Within DFT-r2SCAN, aluminum thiophosphate in I-4 (+1% biaxial strain parallel to (001)) is found to have a relative change in the (001) interplanar spacing of -1.064 %.

Al4NPAs2 in P-42m (-2% biaxial strain in the (001) plane) was studied in DFT-HSE06, where its relative change in the (001) interplanar spacing equals 1.877 %.

tin monoxide in Pmn2₁ (-2% biaxial strain parallel to (001)) was studied in r2SCAN+rVV10, where its relative change in the (001) interplanar spacing equals 3.455 %.

BeHg3S4 in I-42m (-0.5% biaxial strain in the (001) plane) was studied in DFT-HSE06, where its relative change in the (001) interplanar spacing equals 0.651 %.

Within DFT-r2SCAN, MgSe₃Zn₂ in I-4m2 (-2% biaxial strain parallel to (001)) is found to have a relative change in the (001) interplanar spacing of 2.364 %.

Within DFT-r2SCAN, zinc germanium nitride in I-42d (+0.5% biaxial strain parallel to (001)) is found to have a relative change in the (001) interplanar spacing of -0.563 %.

Within DFT-r2SCAN, chalcopyrite Ga₀.₅Al₀.₅N (-0.75% biaxial strain parallel to (001)) is found to have a relative change in the (001) interplanar spacing of 0.793 %.

AuC₂K in P4₂/mmc (-2.4% biaxial strain parallel to (001)) was studied in DFT-r2SCAN, where its relative change in the (001) interplanar spacing equals 1.746 %.

Within DFT-r2SCAN, AgCuTl2S4 in I-42m (+1.2% biaxial strain in the (001) plane) is found to have a relative change in the (001) interplanar spacing of -1.859 %.

AuLa₂LiO₂Se₂ in P-4m2 (+2.4% biaxial strain parallel to (001)) was studied in DFT-r2SCAN, where its relative change in the (001) interplanar spacing equals -2.758 %.

Al₂GaP₃ in I-4m2 (-2% biaxial strain parallel to (001)) was studied in DFT-r2SCAN, where its relative change in the (001) interplanar spacing equals 1.860 %.

Within DFT-r2SCAN, InSc₂Zr in P4/mmm (+1% biaxial strain parallel to (001)) is found to have a relative change in the (001) interplanar spacing of -1.469 %.

lanthanum oxyselenide in I4/mmm (-1% biaxial strain parallel to (001)) was studied in DFT-r2SCAN, where its relative change in the (001) interplanar spacing equals 0.565 %.

Al₃As₂Sb in I-4m2 (-1.5% biaxial strain parallel to (001)) was studied in DFT-r2SCAN, where its relative change in the (001) interplanar spacing equals 1.421 %.

AlCu₂ScSe₄ in I-42m (+0.5% biaxial strain parallel to (001)) was studied in DFT-r2SCAN, where its relative change in the (001) interplanar spacing equals -0.720 %.

AgRh₂Y₃ in P4/mmm (-0.75% biaxial strain parallel to (001)) was studied in DFT-PBEsol, where its relative change in the (001) interplanar spacing equals 0.840 %.

digallium pentatelluride in I4/m (+2.4% biaxial strain parallel to (001)) was studied in DFT-r2SCAN, where its relative change in the (001) interplanar spacing equals -0.686 %.

Ga₂InP₃ in I-4m2 (+2.4% biaxial strain parallel to (001)) was studied in DFT-r2SCAN, where its relative change in the (001) interplanar spacing equals -2.268 %.

Within DFT-HSE06, ordered Sn₀.₅Si₀.₅O₂ in I-4 (+3% biaxial strain parallel to (001)) is found to have a relative change in the (001) interplanar spacing of -2.280 %.

CsO₄Rb₂Re in I-4 (+2.4% biaxial strain parallel to (001)) was studied in DFT-r2SCAN, where its relative change in the (001) interplanar spacing equals -3.634 %.

Co₂NbTi₈V in I4/mmm (+1% biaxial strain parallel to (001)) was studied in DFT-PBEsol, where its relative change in the (001) interplanar spacing equals -1.148 %.